{"compound": "sapphire (Al2O3)", "system": "Gd substituting for Al (Gd_Al), neutral charge state", "method": "r2SCAN + T-matrix", "remark": "not checked against measurements", "lowest resonant phonon-scattering frequency, sharp or broad, from the scattering phase shifts [THz]": 2.9}
{"compound": "3C-SiC", "system": "Hf substituting for C (Hf_C), neutral, Hf relaxed off-center, resembling a vacancy-interstitial pair", "method": "r2SCAN + T-matrix", "remark": "not checked against measurements", "lowest resonant phonon-scattering frequency, sharp or broad, from the scattering phase shifts [THz]": 3.0}
{"compound": "C", "space_group": "Fd-3m", "system": "interstitial Mg, charge +2", "method": "r2SCAN + T-matrix", "remark": "not checked against measurements", "lowest resonant phonon-scattering frequency, sharp or broad, from the scattering phase shifts [THz]": 11}
{"compound": "β-Ga2O3", "space_group": "C2/m", "system": "Zr substituting for Ga (Zr_Ga), q = +1 defect at the Ga(oct) position", "method": "HSE06 (partly with r2SCAN force constants) + T-matrix", "remark": "not checked against measurements; the defect's scattering is probably a little low; a charged defect's resonance can depend on the cell's size", "lowest resonant phonon-scattering frequency, sharp or broad, from the scattering phase shifts [THz]": 3.0}
{"compound": "rutile SnO2", "space_group": "P42/mnm", "system": "Hf on Sn's site, neutral", "method": "r2SCAN + T-matrix", "remark": "not checked against measurements", "lowest resonant phonon-scattering frequency, sharp or broad, from the scattering phase shifts [THz]": 2.7}
{"compound": "wurtzite AlN", "space_group": "P63mc", "system": "K on Al's site, charge -2", "method": "r2SCAN + T-matrix", "remark": "not checked against measurements; the defect's scattering is probably a little low; a charged defect's resonance can depend on the cell's size", "lowest resonant phonon-scattering frequency, sharp or broad, from the scattering phase shifts [THz]": 4.0}